Computed values

hybrid DFT (HSE06) run on tetragonal AgTl2AsTe2 (No. 119) finished: formation energy from the elements = -0.12 eV/atom
MACE-MPA-0 (machine-learned potential) run on orthorhombic CdPb2S3 (No. 71) finished: formation energy from the elements = -0.51 eV/atom
hybrid DFT (HSE06) run on orthorhombic La2PdSi (No. 38) finished: formation energy from the elements = -0.88 eV/atom
PET-OMAD-S (machine-learned potential) run on cubic MgPd2Zn (No. 225) finished: formation energy from the elements = -0.64 eV/atom
DFT-PBEsol run on cubic SrCaZnGa (No. 216) finished: formation energy from the elements = -0.29 eV/atom
DFT (r2SCAN) run on orthorhombic Ni5AuPd2 (No. 65) finished: formation energy from the elements = 0.07 eV/atom
PET-OMat-S (machine-learned potential) run on tetragonal AuPN2 (No. 122) finished: formation energy from the elements = 0.20 eV/atom
DFT (r2SCAN) run on monoclinic Zr6AlGa2N3 (No. 12) finished: formation energy from the elements = -1.21 eV/atom
DFT-PBEsol run on hexagonal Sr2AuGa3 (No. 187) finished: formation energy from the elements = -0.57 eV/atom
vdW-DF2 run on monoclinic W2STeSe2 (No. 8) finished: formation energy from the elements = -0.38 eV/atom
DFT (LDA) run on tetragonal MoRu2Al (No. 123) finished: formation energy from the elements = -0.35 eV/atom
hybrid DFT (HSE06) run on tetragonal La4O4BrClI2 (No. 107) finished: formation energy from the elements = -3.13 eV/atom
DFT (r2SCAN) run on SrYSn4 (I-4m2) finished: formation energy from the elements = -0.43 eV/atom
rVV10 run on hexagonal YFBr2 (No. 194) finished: formation energy from the elements = -2.90 eV/atom
SG4 run on orthorhombic Li2SnSe3 (No. 44) finished: formation energy from the elements = -0.76 eV/atom
vdW-DF2 run on La2CrMoO8 (C2) (remark: doubtful: it includes the strain energy of another functional's geometry) finished: formation energy from the elements = -2.94 eV/atom
DFT-PBEsol run on AgZnBiO4 (I-4) finished: formation energy from the elements = -0.72 eV/atom
hybrid DFT (HSE06) run on tetragonal TiRuCu2 (No. 123) finished: formation energy from the elements = -0.27 eV/atom
MACE-MPA-0 (machine-learned potential) run on triclinic ZnGeO3 (No. 2) finished: formation energy from the elements = -1.64 eV/atom
DFT (LDA) run on rhombohedral LaAuPdIn (No. 160) (remark: doubtful: it includes the strain energy of another functional's geometry) finished: formation energy from the elements = -0.70 eV/atom
PET-OMAD-S (machine-learned potential) run on cubic NbIrPb (No. 216) finished: formation energy from the elements = -0.11 eV/atom
DFT (r2SCAN) run on orthorhombic In2S2Se (No. 44) finished: formation energy from the elements = -0.70 eV/atom
TM run on Mg2ZnS3 (P-3m1) finished: formation energy from the elements = -1.22 eV/atom
SevenNet-l3i5+D3(BJ) (machine-learned potential) run on AcCuSeO6 (P312) finished: formation energy from the elements = -1.44 eV/atom